When Ag on Zn's site next to a vacancy of O in wurtzite ZnO (space group P63mc) (charge +2, spin 1/2, about Cs symmetry, nucleus: Zn with 4 O at 1.95 to 2.00 Å, 3.07 Å from the atom with the most spin, mean of 2 alike) is calculated with HSE (remark: the isotropic part lacks core polarization), the isotropic hyperfine coupling constant of ⁶⁷Zn is -6.02 MHz and the ⁶⁷Zn anisotropic hyperfine constant b (A∥ = a + 2b) is 0.84 MHz.